Simulation summary

At the r²SCAN ΔSCF on r²SCAN+rVV10 geometries level, a surface Cu atom (bonded to 9 Cu, and to Cl and Zr of the adsorbate; 0.1 Å above the adsorbate-free surface's top heavy atom; one of 4 alike) beside intact adsorbed ZrCl4 on bare Cu(111) (coverage 1.14 per nm²) (remark: its lab check passed, but had no case like this) shows a BE(Cu 2p3/2) relative to the Fermi edge with single-line experimental calibration of 932.59 eV, a Cu 2p3/2 binding energy shift relative to the substrate peak of -0.22 eV, an initial-state contribution to the Cu 2p3/2 core-level shift relative to the substrate peak of -0.28 eV and a screening component of the substrate-referenced copper 2p3/2 binding-energy shift of 0.06 eV.